DFT results

intermetallic PtAg5 (space group Cmmm) by r2SCAN+SOC => near-Fermi-level density of states (DOS, window half-width ≈ 0.2 eV) 0.257 states/eV per atom
2H-BaNiO3 (space group P63/mmc) by DFT (PBEsol) (remark: without LO-TO splitting) => maximum zone-center phonon frequency (no LO-TO splitting) 642 1/cm
intermetallic ZrAgSn (space group P63mc) by MACE-MPA-0 (machine-learned potential) => bulk modulus B 87 GPa
YSn2N3 (yttrium tin nitride) (space group P-3m1) by HISS (remark: without LO-TO splitting) => maximum zone-center phonon frequency (no LO-TO splitting) 551 1/cm
ordered In0.6Ga0.4As0.8Sb0.2 (space group R3m) by CAM-B3LYP => calculated E_g (direct) 1.321 eV
wurtzite BeS (space group P63mc), -0.75% biaxial strain in the (11-20) plane by r2SCAN meta-GGA => strain component in the direction normal to (11-20) 0.370 %
Sr3La4O9 (strontium lanthanum oxide) (space group R3) by MACE-MPA-0 (machine-learned potential) => volume per atom 18.9 Å³ per atom
Ti4CuGaN2 (titanium copper gallium nitride) (space group P-6m2) by DFT (PBEsol) => ΔH_f -1.17 eV/atom
intermetallic NiRh3Al8 (space group Pm-3m) by PET-OMat-S (machine-learned potential) (remark: without LO-TO splitting) => maximum zone-center phonon frequency (no LO-TO splitting) 332 1/cm
ZrRuI6 (space group P31m) by r2SCAN+rVV10 (remark: doubtful) => harmonic average of the effective mass of holes over crystal directions 7.472 m₀
Yb3LuCo8 (space group P-4m2) by DFT (PBEsol) (remark: doubtful) => volume per atom 14.3 Å³ per atom
ilmenite-type ZnTiO3 (space group R-3), +1.5% uniaxial strain along [0001] by HSE06+BSE => lowest direct exciton binding energy 0.412 eV, first bright exciton energy E_X 4.391 eV, refractive index at 589 nm including excitonic effects 2.398
intermetallic Ca2ScAg3 (space group P4/mmm) by HSEsol => calculated electronic band gap 0.00 eV
CsKPt3Se4 (cesium potassium platinum selenide) (space group Fmm2) by r2SCAN meta-GGA => harmonic average of the effective mass of holes over crystal directions 0.854 m₀, highest Γ-point phonon frequency of the simulation cell 236.6 1/cm, ΔE_mix vs. Fmmm K2Pt3Se4 and Fmmm Cs2Pt3Se4 5.662 meV per atom
Ba2V2Se2OF2 (space group I4/mmm) by MACE-MPA-0 (machine-learned potential) (remark: not the ground state) => elastic constant C44 51.89 GPa, ν (Hill average) 0.268, longitudinal sound velocity v_l (polycrystalline) 5.184 km s⁻¹, polycrystalline shear wave velocity 2.917 km s⁻¹, elastic Debye temperature θ_D 353.8 K
Lu2BiSbO8 (space group C2) by SevenNet-l3i5 (machine-learned potential) => Hill-averaged shear modulus G_H 60.35 GPa, aggregate Young's modulus Y (VRH) 157.1 GPa, highest Γ-point phonon frequency of the simulation cell 672.4 1/cm, ΔE_mix vs. C2/c LuBiO4 and C2/c LuSbO4 10.69 meV per atom, ν (Hill average) 0.302, longitudinal sound velocity v_l (polycrystalline) 4.893 km s⁻¹